Simulation summary

Formula, Functional, "d(Zn_ads–Ru_surf), shortest [angstrom]", "d(C_ads–Ru_surf), shortest [angstrom]", "d(Cl_ads–Ru_surf), shortest [angstrom]", Zn-C bond length of the adsorbed species [angstrom], C–C bond length in the adsorbate [angstrom], Zn-Cl bond length of the adsorbed species [angstrom]
Zn(C2H5)2Cl adsorbate on Ru(0001), rev-vdW-DF2, 2.50, 2.31, 2.58, 2.25, 1.52, 2.27